Simulation summary

At the DFT (PBEsol) level, Pt substituting for Pd (9-fold site) in CaPd4Ga6 (P-6m2) (1 in 12) shows a substitution energy of -0.30 eV.
At the r²SCAN+rVV10 level, NaAuCo2O4 (C2/m) (remark: doubtful: it includes the strain energy of another functional's geometry) shows an energy of mixing from AuCoO2 and NaCoO2 in the P63/mmc structure of 105.8 meV/atom.
At the hybrid DFT (HSE06) level, Hg(Al) in InAlTe3 (R3m) (1/7 substitution) (remark: doubtful: the result may have an error that comes from the set-up or the analysis) shows a density of states within about 0.4 eV of the Fermi level of 0.335 states/eV per atom.
At the DFT (r2SCAN) level, the Sr2CeO4(010) surface (Pbam) (d_slab = 10.3 Å) shows an electron affinity of 1.81 eV.
According to DFT (r2SCAN), the LiBaP(11-20) surface (P63/mmc) (d_slab = 11.2 Å) has a surface energy of 0.81 J/m2.
According to DFT (PBEsol), a (100) surface slab of TiPt5 (around 10 angstroms thick, outermost platinum swapped out for copper) has a density of states within about 0.2 eV of the Fermi level of 0.744 states/eV per atom.
According to hybrid DFT (HSE06), the La3InGe(110) surface (Fmmm) (d_slab = 8.7 Å) (remark: doubtful: it includes the strain energy of another functional's geometry) has a surface energy of 1.05 J/m2.
At the PET-OMat-S (machine-learned potential) level, neutral Ir(La) in LaIrGe2Si (I4mm) (vs. pure elements, 25 atoms/cell) shows a formation energy of 5.18 eV.
At the rev-vdW-DF2 level, the ScPtAg(100) surface (P4/nmm) (d_slab = 8.7 Å) (remark: doubtful) shows a density of states within about 0.2 eV of the Fermi level of 0.541 states/eV per atom.
According to hybrid DFT (HSE06), a neutral Rh vacancy in Y2RhSi2 (C2/m) (30-atom cell) has a density of states within about 0.4 eV of the Fermi level of 0.468 states/eV per atom.
At the PET-OMAD-S (machine-learned potential) level, neutral Sr(Sn) (8-fold site) in Sr5Au2Sn5 (C2/m) (vs. pure elements, 36 atoms/cell) (remark: doubtful: a label or description may not fit the structure that was computed) shows a formation energy of 1.17 eV.
According to DFT (r2SCAN), Pd7Al3 (C2/m) has a shortest distance between two atoms of 2.532 Å.